Calculated properties

EAM (force field) gives NiPtCu2 in I4/mmm a polycrystalline shear modulus in the Voigt-Reuss-Hill approximation of 59.06 GPa, a VRH-averaged elastic modulus E of 159.8 GPa, a C11 of 223.6 GPa, a C12 of 168.7 GPa, a C13 of 155.8 GPa and a C33 of 218.7 GPa. MACE-MPA-0+D3(BJ) (machine-learned potential) predicts that MgLi2O2 in P-3m1 has a polycrystalline shear modulus in the Voigt-Reuss-Hill approximation of 83.97 GPa, a VRH-averaged elastic modulus E of 202.9 GPa, a C11 of 236.7 GPa, a C12 of 73.66 GPa, a C13 of 58.82 GPa and a C33 of 194.0 GPa.